{"compound": "tetragonal MgTaN2", "space_group": "I41/amd", "method": "DFT-r2SCAN", "remark": "without LO-TO splitting", "top optical phonon [cm⁻¹]": 591}